Computed values

tetragonal (P42/nmc) ZrO2 with Ce on 12.5% of the cation sites, clamped to the polar phase's (001) plane at 0% biaxial strain, in its own lowest orientation, one quasi-random Zr28Ce4O64 cell by PBEsol (remark: the same calculation in r2SCAN+rVV10 missed its lab check) → ΔE vs. polar Pca21 film 11.9 meV per formula unit
ZrO2 with the monoclinic P21/c structure, N incorporated on 3.12% of anion sites, O-site vacancies (1.56%) providing charge compensation, constrained to polar-phase (001) (ε_biaxial = +2%), own most stable orientation, Zr32O61N2 per cell by HSE06 on r2SCAN+rVV10 geometries (remark: not checked against measurements) → ΔE vs. polar Pca21 film -106.8 meV per formula unit
antipolar orthorhombic (Pbca) ZrO2 with Sr on 6.25% of the cation sites and compensating vacancies on 3.12% of the O sites, clamped to the polar phase's (001) plane at -2% biaxial strain, in its own lowest orientation, one quasi-random Zr30Sr2O62 cell by PBEsol (remark: not checked against measurements) → ΔE vs. polar Pca21 film -49.3 meV per formula unit
Hf0.5Zr0.5O2 with the monoclinic P21/c structure, N incorporated on 3.12% of anion sites, O-site vacancies (1.56%) providing charge compensation, epitaxial constraint: polar phase (111), biaxial strain -2%, orientation of lowest energy for this phase, 1 SQS, Hf16Zr16O61N2 by LDA (remark: not checked against measurements; the monoclinic phase is strongly distorted) → ΔE vs. polar Pca21 film 13.2 meV per formula unit